r2SCAN+U run on Zn₀.₂₅Ni₀.₇₅Cr₂O₄ (space group Fd3̄m), randomly mixed alloy finished: mixing energy per atom (ΔE_mix) = 0.7 meV/atom, regular solution parameter Ω = 0.028 eV per shared site, calculated density = 5.25 g/cm^3, relative volume deviation from Vegard's law = 0.1 %